Calculated properties

We ran PBEsol on HSE06 geometries on Al on Si's site next to Se on Si's site in diamond cubic Si [Fd-3m] (charge 0, spin 1/2, about C3v symmetry, nucleus: Si with 4 Si at 2.36 Å, 3.86 Å from the atom with the most spin, mean of 3 alike) (remark: probably depends on the cell's size; the isotropic part lacks core polarization) and found that its isotropic ²⁹Si hyperfine coupling a is -9.27 MHz and its axial ²⁹Si hyperfine coupling b (A∥ = a + 2b) is -0.60 MHz.

When the (Ti(Si)–Si(C)) defect complex in 4H-SiC [P6_3mc] (4H polytype, charge -1, spin 1/2, on the quasi-cubic site of C and the quasi-cubic site of Si, about Cs symmetry, nucleus: Si with 4 C at 1.83 to 1.95 Å and 1 Ti at 2.64 Å, 2.64 Å from the atom with the most spin, mean of 2 alike) is calculated with r²SCAN on HSE06 geometries (remark: a mean over unlike nuclei or directions; rough, as it's sensitive to the k-mesh; the isotropic part lacks core polarization), the isotropic ²⁹Si hyperfine coupling a is -11.3 MHz and the axial ²⁹Si hyperfine coupling b (A∥ = a + 2b) is -0.82 MHz.

We ran r²SCAN on HSE06 geometries on the (Si(N)–Si(N)) defect complex in beta-Si3N4 (charge -1, spin 1/2, on the N site with 3 Si at a mean 1.73 Å and the N site with 3 Si at a mean 1.73 Å, about C1 symmetry, nucleus: Si with 4 Si at 2.17 to 2.25 Å, part of the defect, 2.17 Å from the atom with the most spin) (remark: this charge is never the stable one; the isotropic part lacks core polarization) and found that its isotropic ²⁹Si hyperfine coupling a is -7.69 MHz and its axial ²⁹Si hyperfine coupling b (A∥ = a + 2b) is -2.12 MHz.